{"formula": "Cl-transfer step from adsorbed SiHCl2 to the Ru(0001) surface, SiHCl2* → SiHCl* + Cl*", "xc": "harmonic transition-state theory on RPBE//rev-vdW-DF2", "remark": "the barrier may be far too high, as the path may not begin at the reactant's lowest pose", "log₁₀ of the forward rate constant kf (s⁻¹) at 200 °C": 4.1, "log₁₀ of the forward rate constant kf (s⁻¹) at 300 °C": 5.5, "log₁₀ of the forward rate constant kf (s⁻¹) at 400 °C": 6.5, "log10 of the site-normalized backward rate constant in s⁻¹ at unit coverages, 300 °C": 1.0}
{"formula": "H-transfer step from adsorbed SiH2Cl to the Mo(111) surface, SiH2Cl* → SiHCl* + H*", "xc": "harmonic transition-state theory on rev-vdW-DF2", "remark": "this method missed its lab check on barriers; only an estimate, as no saddle converged; a reactant or product has no intact minimum; further bonds break past the saddle", "log₁₀ of the forward rate constant kf (s⁻¹) at 200 °C": 11.3, "log₁₀ of the forward rate constant kf (s⁻¹) at 300 °C": 11.7, "log₁₀ of the forward rate constant kf (s⁻¹) at 400 °C": 11.9}